DFT results

Calculations on gaseous RhCp(OH2) (name: aqua(cyclopentadienyl)rhodium) with binary-encounter-Bethe (BEB) theory on Hartree-Fock orbitals with an ωB97M-V threshold (remark: not checked against measurements; Hartree-Fock's electronic state may differ from DFT's) yield an electron-impact TICS at 50 eV of 19.4 Å², an electron-impact TICS at 70 eV of 20.4 Å², an electron-impact TICS at 100 eV of 19.9 Å², an electron-impact TICS at 200 eV of 16.0 Å², an electron-impact TICS at 500 eV of 9.50 Å² and an electron-impact TICS at 1000 eV of 5.79 Å².
With binary-encounter-Bethe (BEB) theory on Hartree-Fock orbitals with an ωB97M-V threshold, we obtain for gaseous Y(MeCp)2 (name: bis(methylcyclopentadienyl)yttrium) (remark: not checked against measurements; Hartree-Fock's electronic state may differ from DFT's) an electron-impact TICS at 50 eV of 30.7 Å², an electron-impact TICS at 70 eV of 31.8 Å², an electron-impact TICS at 100 eV of 30.5 Å², an electron-impact TICS at 200 eV of 23.8 Å², an electron-impact TICS at 500 eV of 13.8 Å² and an electron-impact TICS at 1000 eV of 8.35 Å².
With binary-encounter-Bethe (BEB) theory on Hartree-Fock orbitals with an ωB97M-V threshold, we obtain for gaseous V(OiPr)2 (name: diisopropoxovanadium) (remark: not checked against measurements; Hartree-Fock's electronic state may differ from DFT's) an electron-impact TICS at 50 eV of 20.3 Å², an electron-impact TICS at 70 eV of 22.1 Å², an electron-impact TICS at 100 eV of 21.9 Å², an electron-impact TICS at 200 eV of 18.0 Å², an electron-impact TICS at 500 eV of 10.9 Å² and an electron-impact TICS at 1000 eV of 6.66 Å².
With binary-encounter-Bethe (BEB) theory on Hartree-Fock orbitals with an ωB97M-V threshold, we obtain for gaseous TeMe(vinyl) (name: methyl(vinyl)tellurium) (remark: not checked against measurements) an electron-impact TICS at 50 eV of 12.8 Å², an electron-impact TICS at 70 eV of 13.0 Å², an electron-impact TICS at 100 eV of 12.3 Å², an electron-impact TICS at 200 eV of 9.27 Å², an electron-impact TICS at 500 eV of 5.24 Å² and an electron-impact TICS at 1000 eV of 3.13 Å².
Calculations on gaseous Al(NEtMe)3 (name: tris(ethylmethylamido)aluminium) with binary-encounter-Bethe (BEB) theory on Hartree-Fock orbitals with an ωB97M-V threshold (remark: not checked against measurements) yield an electron-impact TICS at 50 eV of 32.0 Å², an electron-impact TICS at 70 eV of 34.0 Å², an electron-impact TICS at 100 eV of 33.2 Å², an electron-impact TICS at 200 eV of 26.3 Å², an electron-impact TICS at 500 eV of 15.4 Å² and an electron-impact TICS at 1000 eV of 9.30 Å².
Calculations on gaseous Ba(OH) (name: hydroxobarium) with binary-encounter-Bethe (BEB) theory on Hartree-Fock orbitals with an ωB97M-V threshold (remark: not checked against measurements; too low, as an outer core shell is left out) yield an electron-impact TICS at 50 eV of 8.24 Å², an electron-impact TICS at 70 eV of 7.60 Å², an electron-impact TICS at 100 eV of 6.71 Å², an electron-impact TICS at 200 eV of 4.79 Å², an electron-impact TICS at 500 eV of 2.65 Å² and an electron-impact TICS at 1000 eV of 1.57 Å².
Calculations on gaseous Bi(NH2)2 (name: diamidobismuth) with binary-encounter-Bethe (BEB) theory on Hartree-Fock orbitals with an ωB97M-V threshold (remark: not checked against measurements) yield an electron-impact TICS at 50 eV of 9.79 Å², an electron-impact TICS at 70 eV of 10.0 Å², an electron-impact TICS at 100 eV of 9.52 Å², an electron-impact TICS at 200 eV of 7.32 Å², an electron-impact TICS at 500 eV of 4.20 Å² and an electron-impact TICS at 1000 eV of 2.52 Å².
With binary-encounter-Bethe (BEB) theory on Hartree-Fock orbitals with an ωB97M-V threshold, we obtain for gaseous Li(MeCp) (name: (methylcyclopentadienyl)lithium) (remark: not checked against measurements) an electron-impact TICS at 50 eV of 15.4 Å², an electron-impact TICS at 70 eV of 16.0 Å², an electron-impact TICS at 100 eV of 15.3 Å², an electron-impact TICS at 200 eV of 11.9 Å², an electron-impact TICS at 500 eV of 6.87 Å² and an electron-impact TICS at 1000 eV of 4.14 Å².
Calculations on gaseous RhCp(CO)(OH2) (name: aqua(carbonyl)(cyclopentadienyl)rhodium) with binary-encounter-Bethe (BEB) theory on Hartree-Fock orbitals with an ωB97M-V threshold (remark: not checked against measurements; Hartree-Fock's electronic state may differ from DFT's) yield an electron-impact TICS at 50 eV of 20.2 Å², an electron-impact TICS at 70 eV of 21.7 Å², an electron-impact TICS at 100 eV of 21.5 Å², an electron-impact TICS at 200 eV of 17.5 Å², an electron-impact TICS at 500 eV of 10.6 Å² and an electron-impact TICS at 1000 eV of 6.49 Å².
With binary-encounter-Bethe (BEB) theory on Hartree-Fock orbitals with an ωB97M-V threshold, we obtain for gaseous IrCp(C2Me2)(CO) (name: (2-butyne)(carbonyl)(cyclopentadienyl)iridium) (remark: not checked against measurements; Hartree-Fock's electronic state may differ from DFT's) an electron-impact TICS at 50 eV of 26.9 Å², an electron-impact TICS at 70 eV of 28.6 Å², an electron-impact TICS at 100 eV of 28.0 Å², an electron-impact TICS at 200 eV of 22.5 Å², an electron-impact TICS at 500 eV of 13.3 Å² and an electron-impact TICS at 1000 eV of 8.13 Å².
With binary-encounter-Bethe (BEB) theory on Hartree-Fock orbitals with an ωB97M-V threshold, we obtain for gaseous Ti(NEt2) (name: (diethylamido)titanium) (remark: not checked against measurements; its ionization threshold is unsure; Hartree-Fock's electronic state may differ from DFT's; a ground state's spin is unsure) an electron-impact TICS at 50 eV of 16.9 Å², an electron-impact TICS at 70 eV of 17.6 Å², an electron-impact TICS at 100 eV of 17.0 Å², an electron-impact TICS at 200 eV of 13.4 Å², an electron-impact TICS at 500 eV of 7.85 Å² and an electron-impact TICS at 1000 eV of 4.76 Å².
With binary-encounter-Bethe (BEB) theory on Hartree-Fock orbitals with an ωB97M-V threshold, we obtain for gaseous WCp(CO)2 (name: dicarbonyl(cyclopentadienyl)tungsten) (remark: not checked against measurements; Hartree-Fock's electronic state may differ from DFT's; a ground state's spin is unsure) an electron-impact TICS at 50 eV of 19.1 Å², an electron-impact TICS at 70 eV of 20.5 Å², an electron-impact TICS at 100 eV of 20.2 Å², an electron-impact TICS at 200 eV of 16.4 Å², an electron-impact TICS at 500 eV of 9.81 Å² and an electron-impact TICS at 1000 eV of 6.00 Å².